Calculations on Al diffusion along the coincidence interface of Cu(111) with Si-terminated 3C-SiC(111) (matched at 13:9 surface cells, rotated by 13.9°, SiC strained by -1.4% and -1.4%) with RPBE (remark: the same calculation in r2SCAN missed its lab check; an idealized interface) yield an energy of Al in the substitutional position above its ground-state configuration there of 0.00 eV and a relative energy of the substitutional Al–vacancy pair on Cu sites, referenced to the most stable Al state there of 0.83 eV.